Computed values

Task: estimate the r2SCAN+rVV10 result for triclinic Fe2(C2H10N2)(SO4)2F2·2H2O (P-1, #2).
Answer: compression modulus 40 GPa